Computed values

Formula & Space group & measured & Theory & Result \\
\hline
Th₃RhIr₂Sn₃ intermetallic & P-6m2 & - & DFT (r2SCAN) & density 12.13 g/cm³; energy above competing phases 184 meV/atom; cohesive energy 6.02 eV/atom; states at Fermi level 0.51 per eV per atom \\
ordered Mg₀.₈Zn₀.₂Cl₂ & R-3m & - & r²SCAN+rVV10 & density 2.62 g/cm³; cohesive energy 3.53 eV/atom \\
pyrite-type nickel disulphide & - & density 4.435 g/cm³ (vaesite, 298 K, X-ray cell volume) & DFT-PBE & density 4.60 g/cm³; energy above competing phases 54 meV/atom; cohesive energy 3.87 eV/atom; states at Fermi level 0.76 per eV per atom \\
sodium hafnium phosphide NaHf₄P₅ & P6₃/mmc & - & DFT (r2SCAN) & density 7.69 g/cm³; energy above competing phases 30 meV/atom; cohesive energy 5.57 eV/atom; states at Fermi level 0.35 per eV per atom \\
ZrPSe & P4/nmm & - & r²SCAN+rVV10 & density 5.69 g/cm³; cohesive energy 5.40 eV/atom; states at Fermi level 0.239 per eV per atom \\
Ni2Rh2Pt & I4/mmm & - & DFT (r2SCAN) & density 13.29 g/cm³; energy above competing phases 39 meV/atom; cohesive energy 5.20 eV/atom; states at Fermi level 1.00 per eV per atom \\
Y-cesium tin triiodide & - & - & r²SCAN+rVV10 & density 4.84 g/cm³; energy above competing phases -22 meV/atom; cohesive energy 2.79 eV/atom \\
potassium lead zirconium fluoride KPbZrF₇ & Cmcm & - & DFT (r2SCAN) & density 4.33 g/cm³; energy above competing phases 49 meV/atom; cohesive energy 4.96 eV/atom \\
PtO & P42/mmc & density 14.1 g/cm³ & r²SCAN+rVV10 & density 13.76 g/cm³; energy above competing phases 108 meV/atom; cohesive energy 4.90 eV/atom; states at Fermi level 0.12 per eV per atom \\
KBaFe2O6 & R-3m & - & r²SCAN+U & density 5.04 g/cm³ \\
CsTh3Sb4 & R-3m & - & DFT (r2SCAN) & density 7.29 g/cm³; energy above competing phases 14 meV/atom; cohesive energy 4.58 eV/atom; states at Fermi level 0.33 per eV per atom \\
chalcopyrite copper indium ditelluride & - & density 6 g/cm³ (chalcopyrite), cohesive energy 2.78 eV per atom (mass spectrometry) & r²SCAN+rVV10 & density 6.04 g/cm³; energy above competing phases -27 meV/atom; cohesive energy 3.28 eV/atom \\
CsPd3Bi2 & R-3m & - & r²SCAN+rVV10 & density 8.61 g/cm³; energy above competing phases 67 meV/atom; cohesive energy 3.51 eV/atom; states at Fermi level 0.57 per eV per atom \\
K2HfCl6 & Fm-3m & - & r²SCAN+rVV10 & density 3.22 g/cm³; energy above competing phases 9 meV/atom; cohesive energy 4.14 eV/atom \\
Ba₂InSbO₆ & Fm-3m & Ba2InSbO6 (tetragonal): density 7.33 g/cm³ & r²SCAN+rVV10 & density 7.15 g/cm³; energy above competing phases -90 meV/atom; cohesive energy 5.19 eV/atom \\
NaBOTe & Cmc2₁ & - & r²SCAN+rVV10 & density 3.30 g/cm³; energy above competing phases 185 meV/atom; cohesive energy 4.52 eV/atom \\
Th₂N₂Se & P-3m1 & density 9.43 g/cm³ (Ce2O2S type, X-ray density, X-ray diffraction) & r²SCAN+rVV10 & density 9.42 g/cm³; energy above competing phases -299 meV/atom; cohesive energy 7.24 eV/atom \\
TiNb₇B₈S₈ & P3m1 & - & DFT (r2SCAN) & density 4.96 g/cm³; cohesive energy 6.18 eV/atom; states at Fermi level 0.19 per eV per atom \\
thallium scandium sulfide TlScS₂ & P6₃/mmc & - & r²SCAN+rVV10 & density 5.71 g/cm³; cohesive energy 4.79 eV/atom \\
tantalum iron phosphide TaFeP & Pnma & - & DFT (r2SCAN) & density 11.92 g/cm³; energy above competing phases -47 meV/atom; cohesive energy 6.07 eV/atom; states at Fermi level 0.23 per eV per atom \\
barium ruthenium germanide BaRu₂Ge₂ & I4/mmm & - & DFT-PBE & density 7.49 g/cm³; energy above competing phases 20 meV/atom; cohesive energy 5.01 eV/atom; states at Fermi level 0.40 per eV per atom \\
LiAlS₂ (lithium aluminum disulfide) & P3m1 & - & DFT (r2SCAN) & density 2.06 g/cm³; energy above competing phases 159 meV/atom; cohesive energy 4.09 eV/atom \\
manganese vanadium oxide MnVO₅ & Cm & - & r²SCAN+U & density 3.44 g/cm³; energy above competing phases 239 meV/atom \\
antiperovskite La3InO & Pm-3m & - & DFT (r2SCAN) & density 6.92 g/cm³; energy above competing phases -61 meV/atom; cohesive energy 5.00 eV/atom; states at Fermi level 0.53 per eV per atom \\
KPt₂ intermetallic & Fd-3m & - & DFT-PBE & density 11.89 g/cm³; energy above competing phases -186 meV/atom; cohesive energy 4.17 eV/atom; states at Fermi level 0.41 per eV per atom \\
ScIrBi intermetallic & F-43m & - & DFT-PBE & density 10.85 g/cm³; energy above competing phases 91 meV/atom; cohesive energy 5.25 eV/atom; states at Fermi level 0.88 per eV per atom \\
NaMgH3 & Pnma & - & DFT (r2SCAN) & density 1.53 g/cm³; energy above competing phases -17 meV/atom; cohesive energy 2.26 eV/atom \\
HfOS (hafnium oxysulfide) & P2₁3 & - & r²SCAN+rVV10 & density 8.29 g/cm³; energy above competing phases -19 meV/atom; cohesive energy 7.06 eV/atom \\
calcium titanium oxide Ca₃Ti₂O₇ & Cmc2₁ & density 3.75 g/cm³ (annealed at 1200 C) & DFT (r2SCAN) & density 3.81 g/cm³; energy above competing phases 11 meV/atom; cohesive energy 6.36 eV/atom \\
Ho₂LuNi₂ intermetallic & C2/m & - & DFT (r2SCAN) & density 9.62 g/cm³; energy above competing phases 2 meV/atom; states at Fermi level 0.70 per eV per atom \\
magnesium nickel silicide MgNiSi & Pnma & - & DFT (r2SCAN) & density 4.37 g/cm³; energy above competing phases -34 meV/atom; cohesive energy 4.11 eV/atom; states at Fermi level 0.36 per eV per atom \\
BaPt intermetallic & Fm-3m & - & DFT-PBE & density 8.31 g/cm³; energy above competing phases 148 meV/atom; cohesive energy 4.36 eV/atom \\